DFT results

At the EAM (force field) level, Ni2AgAl4 (R3m) (remark: doubtful: it relaxed to a cell whose proportions differ from the given one's by over 8%) shows a bulk modulus of 100 GPa. According to PET-OMat-S (machine-learned potential), Pt2Cu3Ga2 (R3m) (-1.5% uniaxial strain along [0001]) has a V/N of 14.1 Å³/atom. According to SevenNet-0 (machine-learned potential), TlInF6 (R-3) (on the lattice of TlGaF6) has a G_VRH of 13.02 GPa, a VRH Young's modulus of 34.43 GPa, a stiffness matrix element C11 of 48.39 GPa, a stiffness matrix element C12 of 13.72 GPa, a stiffness matrix element C13 of 33.80 GPa and a stiffness matrix element C33 of 47.87 GPa. According to PBEsol, PdPt2NiGe2 (No. 156) (at 3 GPa) has a calculated energy gap of 0.00 eV. According to r2SCAN, Mg2CrN3 (No. 15) has a ΔH_f of -0.83 eV/atom. At the PBEsol level, Ni5CuGa4 (No. 123) (-0.8% biaxial strain parallel to (001)) (remark: doubtful) shows a strain energy per atom of 0.085 meV per atom. According to GW (G0W0 from r2SCAN), Bi2Sb4SeTe8 (Cm) (+2.4% biaxial strain in the (001) plane) has a calculated energy gap of 0.41 eV. According to r2SCAN+rVV10, ordered Zr0.5Ti0.5Te2 (No. 10) (+1.2% biaxial strain parallel to (100)) (remark: doubtful: the average over energy may be far from the value at the Fermi level itself, and can even change the other way) has a density of states within about 0.2 eV of the Fermi energy of 0.313 states/eV per atom. At the PBEsol level, Sr2Cu3O5 (No. 71) (+1.5% shear deformation between [010] and [001]) shows a calculated energy gap of 0.00 eV. At the HSE06 level, CrTi2Te4 (No. 12) (ferromagnetic alignment) shows a largest on-site spin moment of 3.422 Bohr magnetons. According to PET-OMat-S (machine-learned potential), NbNi4 (No. 166) has a lowest Γ-point phonon frequency excluding acoustic modes (imaginary reported as negative) of 79.73 cm^-1. At the PBEsol level, InPbTe2 (No. 123) shows a density of states within about 0.2 eV of the Fermi energy of 0.408 states/eV per atom.